Calculated properties

- rhombohedral La3Ag2Ga7 (R-3m, no. 166): r2SCAN second-order elastic constant C11 132 GPa, second-order elastic constant C12 45.3 GPa, second-order elastic constant C13 53.9 GPa, second-order elastic constant C33 135 GPa, second-order elastic constant C44 45.6 GPa, second-order elastic constant C14 -6.8 GPa
- triclinic C10H9ClO3 (P-1, no. 2): r2SCAN+rVV10 second-order elastic constant C44 3.7 GPa, second-order elastic constant C55 10.9 GPa, second-order elastic constant C66 13.2 GPa, second-order elastic constant C14 0.1 GPa, second-order elastic constant C15 4.1 GPa, second-order elastic constant C16 -8.3 GPa
- rhombohedral SrBi2FeO6 (R3, no. 146): r2SCAN+U second-order elastic constant C11 177 GPa, second-order elastic constant C12 131 GPa, second-order elastic constant C13 80.5 GPa, second-order elastic constant C33 127 GPa, second-order elastic constant C44 37.1 GPa, second-order elastic constant C14 -10.0 GPa
- hexagonal NbPdCu (P-6m2, no. 187): r2SCAN second-order elastic constant C11 302 GPa, second-order elastic constant C12 186 GPa, second-order elastic constant C13 101 GPa, second-order elastic constant C33 371 GPa, second-order elastic constant C44 40.0 GPa
- CsYbSe2 (P63/mmc): r2SCAN+rVV10 second-order elastic constant C11 58.5 GPa, second-order elastic constant C12 24.2 GPa, second-order elastic constant C13 25.5 GPa, second-order elastic constant C33 73.1 GPa, second-order elastic constant C44 22.3 GPa
- CaLa5Bi6 (C2/m): r2SCAN+rVV10 second-order elastic constant C44 37.6 GPa, second-order elastic constant C55 37.0 GPa, second-order elastic constant C66 25.1 GPa, second-order elastic constant C15 -17.2 GPa, second-order elastic constant C25 17.4 GPa, second-order elastic constant C35 -0.1 GPa
- tetragonal Sc2TiAlO (P4/mmm, no. 123): r2SCAN second-order elastic constant C11 204 GPa, second-order elastic constant C12 48.6 GPa, second-order elastic constant C13 76.9 GPa, second-order elastic constant C33 234 GPa, second-order elastic constant C44 77.5 GPa, second-order elastic constant C66 65.0 GPa
- monoclinic MgCo2Mn4O12 (C2, no. 5): r2SCAN+U+rVV10 (remark: elastically unstable) second-order elastic constant C44 -20.7 GPa, second-order elastic constant C55 18.0 GPa, second-order elastic constant C66 137 GPa, second-order elastic constant C15 2.1 GPa, second-order elastic constant C25 2.4 GPa, second-order elastic constant C35 -0.2 GPa
- In7S10 (R32): r2SCAN+rVV10 second-order elastic constant C11 33.0 GPa, second-order elastic constant C12 10.3 GPa, second-order elastic constant C13 13.5 GPa, second-order elastic constant C33 57.4 GPa, second-order elastic constant C44 14.8 GPa, second-order elastic constant C14 -1.9 GPa
- orthorhombic HoAuAl (Pnma, no. 62): r2SCAN second-order elastic constant C44 73.4 GPa, second-order elastic constant C55 42.4 GPa, second-order elastic constant C66 47.4 GPa
- tetragonal Ca2AgAu3Ga4 (P-4m2, no. 115): r2SCAN second-order elastic constant C11 109 GPa, second-order elastic constant C12 54.5 GPa, second-order elastic constant C13 76.3 GPa, second-order elastic constant C33 121 GPa, second-order elastic constant C44 27.1 GPa, second-order elastic constant C66 21.1 GPa
- orthorhombic NdCrS3 (Pnma, no. 62): r2SCAN second-order elastic constant C44 59.7 GPa, second-order elastic constant C55 54.9 GPa, second-order elastic constant C66 70.7 GPa
- MnPd4PtAs (P4/mmm): r2SCAN second-order elastic constant C11 235 GPa, second-order elastic constant C12 143 GPa, second-order elastic constant C13 132 GPa, second-order elastic constant C33 243 GPa, second-order elastic constant C44 73.1 GPa, second-order elastic constant C66 84.1 GPa
- cubic Rb3Bi (Fm-3m): r2SCAN+rVV10 second-order elastic constant C11 15.5 GPa, second-order elastic constant C12 11.0 GPa, second-order elastic constant C44 12.8 GPa
- SrPdTe (P-6m2): r2SCAN+rVV10 second-order elastic constant C11 125 GPa, second-order elastic constant C12 75.5 GPa, second-order elastic constant C13 26.8 GPa, second-order elastic constant C33 83.1 GPa, second-order elastic constant C44 24.1 GPa
- Chevrel-phase PrMo6S8: r2SCAN second-order elastic constant C15 1.0 GPa